## Cu2HgSiSe4 (Pmn21)
r2SCAN results
net magnetic moment μ: 0.00 Bohr magnetons per atom

## Sr9Bi3N2 (P4/mmm)
r2SCAN+rVV10 results
enthalpy of formation: -0.94 eV atom⁻¹

## Cu2TiSe3 (C2/m), temperature: 600, bands: hse06, doping: 19
Boltzmann transport with scattering in proportion to the density of states (r2SCAN's bands fitted to HSE06's, with spin-orbit coupling) results
Seebeck coefficient α at 600 K for 10¹⁹ cm⁻³ electron doping with relaxation time τ ∝ 1/DOS: -410 uV/K
S (p = 10¹⁹ cm⁻³, T = 600 K, 1/τ ∝ DOS): 302 uV/K

## Ba2SrUO6 (P21/c), carriers: electrons
HSE06 with spin-orbit coupling where it matters, at 300 K results
conduction-band DOS effective mass from HSE06: 23.74 m_e